fluorite CaF2, oxygen on the fluorine site, charge -1, atom: F with 4 Ca at 2.29 to 2.39 Å and 1 O at 2.83 Å, 2.8 Å from the defect by PBEsol ΔSCF on r2SCAN geometries (remark: such values missed their lab check, which had only other elements) -> F 1s binding energy shift with respect to the pristine bulk -0.70 eV